First-principles data

Within vdW-DF-cx, a neutral Sb interstitial in In4AsSb3 (Pm) (32-atom cell, from the pure elements) (remark: doubtful: it includes the strain energy of another functional's geometry) is found to have an E_form of 2.05 eV.
Within r2SCAN+SOC, LaZnSi (I41md) is found to have a theoretical electronic band gap of 0.00 eV.
Within vdW-DF3-opt1, the (1 0 0) facet of BaZrIr (P4/nmm) (d_slab = 9.3 Å) is found to have an E_vac − E_F of 2.88 eV.
Within HSE06, the (010) surface of IrSbS (Pca21) (12.0 Å film) is found to have a mean NN distance of 2.392 angstrom, a film thickness (nucleus to nucleus) of 10.47 angstrom and a minimum atomic pair distance r_min of 2.239 angstrom.
Pd4Si (Fdd2) was studied in r2SCAN+D3(BJ)-ATM, where its density of states within about 0.4 eV of the Fermi energy equals 0.421 states/eV per atom.
Pd6AuSn (P-6m2) was studied in r²SCAN, where its cell volume per atom equals 15.8 Å³/atom.
Within HSE06, the (1 1 0) facet of LuAlSi (Cmcm) (d_slab = 14.7 Å) (remark: doubtful: it includes the strain energy of another functional's geometry) is found to have a surface energy per unit area of 1.56 J/m^2.
A neutral As-on-In antisite (site 2 of 2) in InGaAsSb (P1) (32-atom cell, from the pure elements) was studied in PBEsol, where its E_form equals 1.14 eV.
Within r²SCAN, neutral La on the Rh site (La_{Rh}) in La5Rh2Ge (Fmmm) (supercell size: 32 atoms, reference: pure elements) is found to have an E_form of 2.93 eV.
Within SevenNet-0 (machine-learned potential), Cr2GaC (R-3m) (remark: without LO-TO splitting) is found to have an ω_max(Γ) of 554 cm^-1.
Within SOGGA, the (100) surface of ZnInNO (Pca21) (14.7 Å film) is found to have an IP of 5.30 eV.
Within PBEsol, Mn6Fe6CoNi2 (Cm) (remark: doubtful) is found to have a density ρ of 9.132 g/cm³, a mean NN distance of 2.386 angstrom, an a-axis length of 4.209 angstrom, a b of 7.286 angstrom, a c of 10.07 angstrom and a conventional unit cell angle β of 98.07 deg.
Within LDA, Te3Se8IO3 (P1) (middle impurity pair) (remark: doubtful: it includes the strain energy of another functional's geometry) is found to have an energy change ΔE on forming the pair from isolated defects of -0.537 eV.
Cd incorporated on the Pd sublattice (Cd_{Pd}) (site 2 of 3) in Ba2Pd4SbBi3 (C222) (1 out of 12) was studied in MS-B86bl, where its density of states within about 0.4 eV of the Fermi energy equals 0.460 states/eV per atom.
Within PBEsol, MnRuNiGa (F-43m) is found to have a magnetic moment of 1.00 μ_B/atom.
Within PBEsol, MnRu4Ir (Pm) is found to have a magnetic moment of 0.20 μ_B/atom.